Calculated properties

Formula	System	Functional	Remark	Magnetic moment within the Ga(OH)'s atomic spheres (at 13.3 fs) [μB]	Magnetic moment within the Ga(OH)'s atomic spheres (at 28.3 fs) [μB]	Magnetic moment within the Ga(OH)'s atomic spheres (at 44.8 fs) [μB]	Magnetic moment within the Ga(OH)'s atomic spheres (at 62.8 fs) [μB]	Magnetic moment within the Ga(OH)'s atomic spheres (at 86.8 fs) [μB]	Magnetic moment within the Ga(OH)'s atomic spheres (at 118.3 fs) [μB]
(110) surface of GaAs with one OH bonded to each surface Ga and one H bonded to each surface As	recoil ejection of Ga(OH) from the surface, kick along the outward normal to the group Ga(OH) as a whole, which has 3 Ga-As bonds to the surface and whose Ga lies 1.94 Å below the highest atom, 1.35 nm² cell at 0 K, one trajectory after a recoil of 6.641 eV	r2SCAN molecular dynamics	may be off, as the trajectory didn't conserve energy well	0.00	0.00	0.00	0.00	0.00	0.00